## CsMn2P6O18 (P-1, no. 2)
PBE+U results
magnetic moment per atom: 0.33 Bohr magnetons per atom

## pre-perovskite PbTiO3 (I4/m)
DFT-LDA results
formation enthalpy: -2.58 eV per atom
observed: PbTiO3 (tetragonal, P4mm): formation enthalpy = -1145.2 kJ/mol (298 K)

## Ru2RhNi (P3m1, no. 156)
DFT (PBE) results
lowest zone-center optical phonon frequency (negative if imaginary): 112.1 cm⁻¹

## Ga5AlN5P (P3m1, no. 156)
DFT (PBEsol) results
electronic density of states near the Fermi level (within about 0.4 eV): 0.050 states/eV per atom

## Pt3PdGeSi3 (Pm), +2% uniaxial strain along [010]
DFT (PBE) results
electronic density of states near the Fermi level (within about 0.2 eV): 0.246 states/eV per atom

## CrTa3N4 (R-3m, no. 166)
DFT (PBE) results
mean atomic volume: 10.3 Å3/atom

## ScInGa2O6 (R3), R3 order with 38% unlike pairs
PET-OMat-S+D3(BJ) (machine-learned potential) results
ΔE relative to the R3 ordered structure (25% unlike pairs): 0.835 meV/atom

## TiZr3S2Se6 (Pm, no. 6)
PBE+D3(BJ) results
mass density: 5.205 g/cm^3
mean NN distance: 2.570 Å
a-axis lattice constant: 6.323 Å
b: 3.649 Å
cell length c: 11.88 Å
β angle of the conventional unit cell: 90.34 °